crystal, case, method, remark, result
amorphous In-Ga oxide (In:Ga = 3:1), "16 non-hydroxyl O atoms (those within 4 Å of the defect) at two interstitial H from a split H2 (charge 0; as one H on metal and a hydroxyl; the metals nearest to either H are In at 1.9 Å, In at 2.4 Å, Ga at 2.4 Å, In at 2.5 Å and In at 2.9 Å)", r2SCAN meta-GGA, not checked against measurements; a learned potential made the glass, initial-state ⟨EB(defect) − EB(no defect)⟩ for the O 1s level of the same atoms 0.02 eV
a-In–Ga–Zn–O with cation ratio In:Ga:Zn = 3:1:2, "12 O atoms (those within 4 Å of the defect) at an O vacancy (charge +2; the missing O was bonded to 1 In, 1 Ga and 1 Zn; nearest metals Zn at 1.8 Å, Ga at 2.0 Å, In at 2.6 Å, In at 3.3 Å and In at 3.4 Å)", r2SCAN meta-GGA, "not checked against measurements; a learned potential made the glass; the structure isn't a minimum in HSE06; without the cell's charged background, about 0.2 eV higher per unit of positive charge", initial-state ⟨EB(defect) − EB(no defect)⟩ for the O 1s level of the same atoms 0.11 eV
amorphous Ga-Zn oxide (Ga:Zn = 1:5), "12 non-hydroxyl O atoms (those within 4 Å of the defect) at interstitial H (charge -1; as a hydroxyl; nearest metals Zn at 2.3 Å, Zn at 2.3 Å, Zn at 2.4 Å, Zn at 2.4 Å and Zn at 2.5 Å)", r2SCAN meta-GGA, "not checked against measurements; a learned potential made the glass; it may ionize in a larger cell; metals trap two of the electrons, and in HSE06 such forms are almost never as stable as charge +1; includes a lasting rearrangement of the glass; without the cell's charged background, about 0.2 eV higher per unit of positive charge", initial-state ⟨EB(defect) − EB(no defect)⟩ for the O 1s level of the same atoms -0.22 eV
amorphous Ga2O3 (a-Ga2O3), "14 O atoms (those within 4 Å of the defect) at an O vacancy holding one H (charge +1; as H on metal; the missing O was bonded to 3 Ga; nearest metals Ga at 1.9 Å, Ga at 2.2 Å, Ga at 2.2 Å, Ga at 3.2 Å and Ga at 3.4 Å)", r2SCAN meta-GGA, "not checked against measurements; a learned potential made the glass; without the cell's charged background, about 0.2 eV higher per unit of positive charge", initial-state ⟨EB(defect) − EB(no defect)⟩ for the O 1s level of the same atoms 0.08 eV
amorphous Ga-Zn oxide (Ga:Zn = 1:1), "11 O atoms (those within 4 Å of the defect) at an O vacancy (charge 0; the missing O was bonded to 2 Ga and 1 Zn; nearest metals Ga at 1.4 Å, Zn at 1.8 Å, Ga at 2.0 Å, Zn at 3.1 Å and Zn at 3.2 Å)", r2SCAN meta-GGA, not checked against measurements; a learned potential made the glass, initial-state ⟨EB(defect) − EB(no defect)⟩ for the O 1s level of the same atoms 0.11 eV
amorphous In-Ga-Zn oxide (In:Ga:Zn = 4:1:1), "11 non-hydroxyl O atoms (those within 4 Å of the defect) at interstitial H (charge +1; as a hydroxyl; nearest metals Ga at 2.7 Å, Ga at 2.7 Å, In at 2.8 Å, In at 2.8 Å and In at 3.0 Å)", r2SCAN meta-GGA, "not checked against measurements; a learned potential made the glass; without the cell's charged background, about 0.2 eV higher per unit of positive charge", initial-state ⟨EB(defect) − EB(no defect)⟩ for the O 1s level of the same atoms 0.13 eV
amorphous Ga-Zn oxide (Ga:Zn = 5:1), "102 O atoms, defect-free, quenched sample 8", r2SCAN meta-GGA, not checked against measurements; a learned potential made the glass, "average initial-state chemical shift in O 1s binding energy for the 33 atoms coordinated to 2 Ga and 1 Zn, with respect to the mean over all oxygen atoms -0.18 eV; average initial-state chemical shift in O 1s binding energy for the 7 atoms coordinated to 2 Ga and 2 Zn, with respect to the mean over all oxygen atoms 0.17 eV; mean initial-state O 1s BE shift of the 51 atoms with 3 Ga nearest neighbors (vs. the overall O mean) 0.08 eV; average initial-state chemical shift in O 1s binding energy for the 4 atoms coordinated to 3 Ga and 1 Zn, with respect to the mean over all oxygen atoms 0.28 eV; mean initial-state O 1s BE shift of the 5 atoms with 4 Ga nearest neighbors (vs. the overall O mean) 0.12 eV"
a-In–Ga–Zn–O with cation ratio In:Ga:Zn = 1:3:6, "12 O atoms (those within 4 Å of the defect) at an O vacancy (charge +2; the missing O was bonded to 1 Ga and 3 Zn; nearest metals Ga at 2.0 Å, Zn at 2.1 Å, Zn at 2.7 Å, Zn at 2.8 Å and Ga at 3.4 Å)", r2SCAN meta-GGA, "not checked against measurements; a learned potential made the glass; without the cell's charged background, about 0.2 eV higher per unit of positive charge", initial-state ⟨EB(defect) − EB(no defect)⟩ for the O 1s level of the same atoms 0.17 eV
amorphous In-Zn oxide (In:Zn = 1:2), "20 O atoms (those within 4 Å of the defect) at an O vacancy with one H 4.2 Å away (charge -1; as H on metal; the missing O was bonded to 2 In and 2 Zn; the metals nearest to the vacant site are In at 1.6 Å, Zn at 2.0 Å, Zn at 2.5 Å, In at 3.1 Å and Zn at 3.3 Å)", r2SCAN meta-GGA, "not checked against measurements; a learned potential made the glass; it may ionize in a larger cell; metals trap two of the electrons, and in HSE06 such forms are almost never as stable as charge +1; without the cell's charged background, about 0.2 eV higher per unit of positive charge", initial-state ⟨EB(defect) − EB(no defect)⟩ for the O 1s level of the same atoms -0.05 eV
"indium gallium oxide (amorphous, 1 In per 1 Ga)", "13 O atoms (those within 4 Å of the defect) at an O vacancy (charge 0; the missing O was bonded to 1 In and 2 Ga; nearest metals Ga at 1.5 Å, In at 1.6 Å, Ga at 2.6 Å, Ga at 3.3 Å and In at 3.4 Å)", r2SCAN meta-GGA, not checked against measurements; a learned potential made the glass, initial-state ⟨EB(defect) − EB(no defect)⟩ for the O 1s level of the same atoms -0.03 eV
a-In–Ga–Zn–O with cation ratio In:Ga:Zn = 2:1:3, "10 O atoms (those within 4 Å of the defect) at interstitial H (charge -1; as H on metal; nearest metals Ga at 1.6 Å, Zn at 1.9 Å, Zn at 3.1 Å, In at 3.2 Å and In at 3.3 Å)", r2SCAN meta-GGA, "not checked against measurements; a learned potential made the glass; usually not the lowest form at this charge; includes a lasting rearrangement of the glass; without the cell's charged background, about 0.2 eV higher per unit of positive charge", initial-state ⟨EB(defect) − EB(no defect)⟩ for the O 1s level of the same atoms 0.00 eV
"indium zinc oxide (amorphous, 1 In per 3 Zn)", "16 O atoms (those within 4 Å of the defect) at an O vacancy holding one H (charge -1; as H on metal; the missing O was bonded to 3 In and 1 Zn; nearest metals Zn at 1.8 Å, In at 1.9 Å, Zn at 2.0 Å, In at 2.8 Å and In at 3.7 Å)", r2SCAN meta-GGA, "not checked against measurements; a learned potential made the glass; it may ionize in a larger cell; metals trap two of the electrons, and in HSE06 such forms are almost never as stable as charge +1; includes a lasting rearrangement of the glass; without the cell's charged background, about 0.2 eV higher per unit of positive charge", initial-state ⟨EB(defect) − EB(no defect)⟩ for the O 1s level of the same atoms -0.10 eV